TiWSSe3 (P3m1) | GFN1-xTB (tight binding) (remark: doubtful: it relaxed to a cell whose proportions differ from the given one's by over 8%) | calculated band gap 0.0 eV